## hafnium niobium gallium carbide (HfNbGaC) (P3̄m1, no. 164), (0001) face, slab: large
RPBE results
DFT-RPBE CO adsorption energy: -2.36 eV

## tetradymite-type Sb₂Te₂Se (R3̄m, no. 166)
r²SCAN+D4 results
enthalpy of formation: -0.2 eV per atom

## zirconium nickel nitride (Zr₆Ni₂N) (C2/m, no. 12)
r2SCAN results
enthalpy of formation: -0.7 eV per atom

## calcium magnesium oxide (CaMg₅O₆) (C2/m, no. 12)
HSE06 results
calculated band gap: 6.2 eV

## titanium tin oxide (Ti₃SnO₈) (Immm, no. 71)
HSE06 results
n-type Fermi surface complexity factor N_v*K* from HSE06: 1.6
m_e* (HSE06, lightest direction): 0.65 m₀
HSE06 electron effective mass along the heaviest direction: 5.76 m₀
min[E_CB2(k) − E_CB1(k)] for k near the CBM (HSE06): 0.19 eV
assured electron Fermi-surface complexity factor N_v*K* at the HSE06 level: 1.5
assured conduction-band density of states effective mass at the HSE06 level: 1.26 m₀

## B2 RuAl (110) surface (Pm3̄m, no. 221)
RPA, on RPBE's structures results
CO adsorption energy (RPA): -1.82 eV

## CoIr4 (I4/m), (121) surface
r2SCAN results
energy of hydrogen adsorption with the regularized-restored SCAN (r²SCAN) functional: -0.59 eV

## LaFe2Al10 (Cmcm), (001) surface
RPBE results
hydrogen adsorption energy calculated with the RPBE functional: -0.45 eV
DFT-RPBE CH₃ adsorption energy: 0.20 eV
H adsorption energy minus CH₃ adsorption energy (RPBE): -0.66 eV

## Rh2Zn3Sn2 (P63/mmc), (10-12) surface
r2SCAN results
specific surface energy: 1.2 J/m^2

## ruthenium zinc phosphide (Ru₄ZnP₂) (Pnma, no. 62), (100) face
RPBE results
hydrogen adsorption energy calculated with the RPBE functional: -0.29 eV

## Th2Hg (I4/mcm), (001) surface
r2SCAN results
specific surface energy: 1.1 J/m^2

## Zr-Zn-Ga compound Zr₂ZnGa₂ (P4/mbm, no. 127)
r2SCAN results
net spin moment: 0.0 μB/atom

## gallium molybdenum oxide (GaMoO₃) (C2/c, no. 15), neutral vacancy on the Mo sublattice (VMo), under molybdenum-rich conditions
r²SCAN+U results
E_f: 3.1 eV

## α-V₂C (102) surface
r2SCAN results
specific surface energy: 3.2 J/m^2

## molybdenum chromium phosphide (MoCrP₂) (P6₃/mmc, no. 194), (101̄4) face
r2SCAN results
energy of hydrogen adsorption with the regularized-restored SCAN (r²SCAN) functional: -0.51 eV
ΔE_OH* (r2SCAN): -1.462 eV
r2SCAN adsorption energy of H relative to that of OH: 0.95 eV

## Mg3Mo2O9 (P21/m)
r2SCAN results
hole self-trapping energy: 1.00 eV
self-trapped hole level depth: 2.21 eV